Calculated properties

* AlCo<sub>8</sub>TiW<sub>2</sub> (#156): EAM (force field) min. optical phonon freq. at Γ (imag. as negative) 47.27 cm⁻¹